Calculated properties

MgGeO3 (R3c); r2SCAN; formation energy: -2.27 eV per atom [lab value: MgGeO3 (phase not stated): formation enthalpy -1208.3 kJ/mol (298 K)]